Calculated properties

| formula | system | theory | remark | activation barrier relative to the adsorbed reactants [eV] | transition-state energy relative to the separated reactants [eV] | reverse activation energy relative to the adsorbed products [eV] |
|---|---|---|---|---|---|---|
| geminal-silanol-terminated α-quartz SiO2(0001) (9.7 OH nm⁻²) | etch step (*O)Si(OH)3 + H2O(g) → *OH + Si(OH)4(g) (H2O breaking the last Si-O back bond, with a neighbouring group of the surface as the proton's relay; once the site has reacted with 1 H2O), 1.44 nm² cell | RPBE//r2SCAN+rVV10 | r2SCAN+rVV10 missed its lab check on barriers; a higher saddle may lie on the way | 2.01 | 1.73 | 1.89 |